Calculated properties

Calculations on SiHF2 adsorbed on Ir(211) with rev-vdW-DF2 yield a shortest Si–Ir bond length between adsorbate and surface of 2.35 Å, a F–Si bond length in the adsorbate of 1.61 Å and a Si–H bond length in the adsorbate of 1.49 Å. Calculations on SiClI2 adsorbed on Si-terminated IrSi(011) (axes b < a < c) with rev-vdW-DF2 (remark: some starts fell apart, so it may be short-lived) yield a shortest Si–Ir bond length between adsorbate and surface of 2.27 Å, a shortest I–Si bond length between adsorbate and surface of 2.74 Å, a Cl–Si bond length in the adsorbate of 2.08 Å and a r_max(Si–I), adsorbate-internal bonds of 2.69 Å.